First-principles data

* ordered AlP0.2As0.4Sb0.4 (I-4m2), on the lattice of Ga5PAs2Sb2: r²SCAN c13 53.82 GPa, c33 108.0 GPa, c44 51.42 GPa, isotropic Poisson ratio (VRH) 0.264, polycrystalline longitudinal sound velocity 5.780 km s⁻¹, speed of sound (shear waves, polycrystal) 3.271 km s⁻¹
* Mg3TeSe2 (Immm), +1% biaxial strain in the (010) plane: WC mh* (harmonic average over directions) 0.487 m₀, energy relative to the unstrained structure 1.894 meV per atom, direction-averaged in-plane stress σip (positive for tension) 1.278 GPa